DFT results

Task: estimate the r²SCAN+rVV10 result for Mg-doped, O-deficient tetragonal HfO₂ (P42/nmc) with Mg on 3.12% of cation sites and compensating vacancies on 1.56% of O sites (Hf₃₁MgO₆₃ SQS supercell, one configuration, matched to the polar phase's (111) plane at +3% biaxial strain, own lowest-energy orientation) (remark: this method missed its lab check; the tetragonal cell is distorted, and is tetragonal only on average).
Answer: energy relative to the polar o-phase (Pca2_1) film 4.7 meV per formula unit